According to r²SCAN, Ac₄Se₂TeSH₄ (C2/m, monoclinic) has a conduction-band effective mass of 0.35 mₑ. At the WC level, the (101) surface of Ca3Mg4 (I4/mmm) (7.4 Å film) shows an electronic DOS in a window of about ±0.2 eV centered on the Fermi energy of 0.900 states/eV per atom. According to GGA-PBEsol, a (0001) thin film of Mg₂CuAl (thickness: approx. 13 Å, indexing: ordered cell, substitution: Ca for outermost Mg) has a work function of 2.70 eV. According to LDA+U, a Pt-for-Ni substitution in a sheet of Sn₂NiF₆ (1-in-4 replacement) (remark: doubtful) has a conduction band minimum below the vacuum level of 5.41 eV. At the HSE level, a Mn-for-Ca substitution in scheelite calcium tungsten oxide (with 12.5% manganese) shows a lattice parameter along the a axis of 5.242 Å, a lattice parameter c of 11.31 Å, a doped-site bond distance d_avg, averaged over the 8 nearest neighbours of 2.392 Å and a change in average atomic volume of -1.532 %. At the r²SCAN level, a Sn-for-Nb substitution in β-niobium subcarbide (P3̄1m, trigonal) (1-in-18 replacement) shows a substitutional energy of 3.23 eV. According to HSE, a (010) thin film of Cu₅Sb (approx. thickness 8 Å, Bi instead of the outermost Sb) (remark: doubtful) has an electronic DOS in a window of about ±0.2 eV centered on the Fermi energy of 0.161 states/eV per atom. At the r²SCAN level, Hg₃ZnS₄ (Cm, monoclinic) (remark: doubtful: the gap is so narrow that the bands may be inverted) shows a conduction-band effective mass of 0.04 mₑ. At the PET-OMat-S (machine-learned potential) level, the (010) surface of rhodium sesquioxide(II) (5.2 Å slab) shows a surface energy of 1.36 J/m^2. At the PET-OMat-S (machine-learned potential) level, neutral Ag on the Zn site (next to 2 Ag, 1 La and 11 Zn) in LaAg₂Zn₁₀ (P1̄, triclinic) (26-atom cell, μ_i = μ_i(pure element)) shows a formation energy E_f of 0.07 eV. According to WC, MgFe₂ (P6₃/mmc, hexagonal) has a magnetization M of 1.46 μB per atom. At the optB88-vdW level, a Pb-for-In substitution (4-fold site) in CaIn₅O₈ (F4̄3m, cubic) (1-in-20 replacement) (remark: doubtful: it includes the strain energy of another functional's geometry) shows a substitutional energy of -0.05 eV. At the rev-vdW-DF2 level, an ultrathin sheet of SnGeBi₄Se₈ (Cm, monoclinic) (thickness of 2 layers) shows a calculated band gap E_g of 0.00 eV. According to r²SCAN, an In-for-Sb substitution in chalcostibite copper antimony disulfide (Pnma, orthorhombic) (1-in-8 replacement) has a lattice parameter along the a axis of 6.134 Å, a b-axis length of 3.799 Å, a lattice parameter c of 14.34 Å, a doped-site bond distance d_avg, averaged over the 3 nearest neighbours of 2.523 Å and a change in average atomic volume of -0.572 %. At the HSE level, Pb₃Sn₂SeTe₄ (I4/mmm, tetragonal) shows a volume per atom of 32.6 Å³ per atom. According to BEEF-vdW, the (112̄0) surface of Cu₂FeAlO₄ (P3̄m1, trigonal) (7.0 Å slab) (remark: doubtful: the run may have ended in a false, metastable or unconverged electronic or spin state) has a magnetization M of 0.52 μB per atom.